NaRe2O6 [Fm-3m] / PBEsol / E_form -1.8 eV atom⁻¹
La7TeBr12 [R-3] / r²SCAN+rVV10 / E_form -2.0 eV atom⁻¹
orthorhombic AuPr2P3 [Pnma] / r2SCAN / E_form -1.2 eV atom⁻¹
monoclinic Nb2PbO6 [C2/m] / r2SCAN / E_form -2.6 eV atom⁻¹
Sr2SF2 [P-3m1] / r2SCAN / E_form -3.5 eV atom⁻¹
tetragonal Al8Cu4Tm [I4/mmm] / r2SCAN / E_form -0.3 eV atom⁻¹
Heusler InZrAu2 [Fm-3m] / PBEsol / E_form -0.5 eV atom⁻¹
CuC6O2NH4 [P21/c] / r²SCAN+rVV10 / E_form -0.2 eV atom⁻¹
tetragonal TlCo2Th2 [P4/mbm] / r2SCAN / E_form -0.2 eV atom⁻¹
rhombohedral Pt3Na2Sb [R-3m] / r2SCAN / E_form -0.5 eV atom⁻¹
hexagonal Al2FeHf6 [P-62m] / r2SCAN / E_form -0.3 eV atom⁻¹
rhombohedral Rh12BaSi6 [R-3m] / r2SCAN / E_form -0.8 eV atom⁻¹
CsZnF4 [C2/c] / r2SCAN / E_form -2.4 eV atom⁻¹
tetragonal BiSn2Ga [I-42d] / r2SCAN / E_form 0.0 eV atom⁻¹
monoclinic Pt2SrAs2 [P21/c] / r2SCAN / E_form -0.9 eV atom⁻¹
rhombohedral Al15Mg2Ba2 [R-3m] / r2SCAN / E_form -0.1 eV atom⁻¹